{"formula": "HgAl2", "sg": "Fm-3m", "xc": "DFT (LDA)", "formation energy [eV per atom]": 0.02}
{"formula": "Cd3Zn2STe4", "sg": "Imm2", "xc": "PET-OMAD-S (machine-learned potential)", "formation energy [eV per atom]": -0.42}
{"formula": "SnGePb6", "sg": "P3m1", "xc": "AM05", "remark": "doubtful: it includes the strain energy of another functional's geometry", "formation energy [eV per atom]": 0.31}
{"formula": "Ta8Ga", "sg": "I4/mmm", "xc": "hybrid DFT (HSE06)", "formation energy [eV per atom]": -0.09}
{"formula": "TiNi2Ge", "sg": "P63/mmc", "xc": "DFT (PBEsol)", "formation energy [eV per atom]": -0.60}
{"formula": "LaAuS2", "sg": "R-3m", "xc": "PET-MAD-S 1.6 (machine-learned potential)", "formation energy [eV per atom]": -1.55}
{"formula": "Rh2In2Sn", "sg": "P-3m1", "xc": "hybrid DFT (HSE06)", "remark": "doubtful: it includes the strain energy of another functional's geometry", "formation energy [eV per atom]": -0.60}
{"formula": "TaV2SiC4", "sg": "P3m1", "xc": "PET-OMAD-S (machine-learned potential)", "formation energy [eV per atom]": 0.08}
{"formula": "TlLiMg3O4", "sg": "Cm", "xc": "BEEF-vdW", "formation energy [eV per atom]": -2.19}
{"formula": "SrSnS3", "sg": "Pnma", "xc": "DFT (PBEsol)", "formation energy [eV per atom]": -1.09}
{"formula": "CsH2I", "sg": "Pmmn", "xc": "r2SCAN+D4", "formation energy [eV per atom]": -0.96}
{"formula": "ZrVWSi6", "sg": "Fmm2", "xc": "PET-MAD-S 1.6 (machine-learned potential)", "formation energy [eV per atom]": -0.28}
{"formula": "ScCdAu4", "sg": "F-43m", "xc": "MACE-MPA-0 (machine-learned potential)", "formation energy [eV per atom]": -0.29}
{"formula": "Ti4MoAl", "sg": "P4/mmm", "xc": "OFR2", "formation energy [eV per atom]": -0.16}
{"formula": "In6Sb3Te2Se", "sg": "C2/m", "xc": "TM", "formation energy [eV per atom]": -0.20}
{"formula": "SnPt2S2Te3Se", "sg": "Cm", "xc": "rVV10", "formation energy [eV per atom]": -0.36}
{"formula": "TiMoC2", "sg": "R3m", "xc": "DFT (r2SCAN)", "formation energy [eV per atom]": -0.64}
{"formula": "CaGaAsO", "sg": "P63mc", "xc": "DFT (LDA)", "remark": "doubtful: it includes the strain energy of another functional's geometry", "formation energy [eV per atom]": -1.78}
{"formula": "Zr3Nb5Pd2", "sg": "Amm2", "xc": "WC", "remark": "doubtful: it includes the strain energy of another functional's geometry", "formation energy [eV per atom]": -0.12}
{"formula": "ZrNb2CN2", "sg": "Imm2", "xc": "hybrid DFT (HSE06)", "remark": "doubtful: it includes the strain energy of another functional's geometry", "formation energy [eV per atom]": -1.19}
{"formula": "TiAgZnSn", "sg": "P4mm", "xc": "DFT (PBEsol)", "formation energy [eV per atom]": -0.11}
{"formula": "V8Ir", "sg": "I4/mmm", "xc": "optB88-vdW", "remark": "doubtful: it includes the strain energy of another functional's geometry", "formation energy [eV per atom]": -0.23}
{"formula": "ScNi4Cu", "sg": "F-43m", "xc": "revTPSS", "remark": "doubtful: it includes the strain energy of another functional's geometry", "formation energy [eV per atom]": -0.28}
{"formula": "BaAgInSn2", "sg": "Imm2", "xc": "DFT (PBEsol)", "formation energy [eV per atom]": -0.47}
{"formula": "TaNbGe", "sg": "Fmmm", "xc": "mBEEF", "formation energy [eV per atom]": -0.36}
{"formula": "CaAg3Ga", "sg": "I4mm", "xc": "DFT (r2SCAN)", "formation energy [eV per atom]": -0.21}
{"formula": "TiSn3S6Se2", "sg": "R-3m", "xc": "DFT (r2SCAN)", "formation energy [eV per atom]": -0.69}
{"formula": "LiLaTe2", "sg": "R-3m", "xc": "r2SCAN-L", "formation energy [eV per atom]": -1.54}
{"formula": "BaSrAg2Ge6", "sg": "Amm2", "xc": "DFT (r2SCAN)", "formation energy [eV per atom]": -0.31}
{"formula": "Y2ZnNi3", "sg": "R-3m", "xc": "hybrid DFT (HSE06)", "formation energy [eV per atom]": -0.33}
{"formula": "Li3InAl2Se6", "sg": "I-4", "xc": "r2SCAN+D3(BJ)", "formation energy [eV per atom]": -1.19}
{"formula": "Sr2Cu2MgO2Se2", "sg": "I4/mmm", "xc": "r2SCAN+rVV10", "formation energy [eV per atom]": -1.91}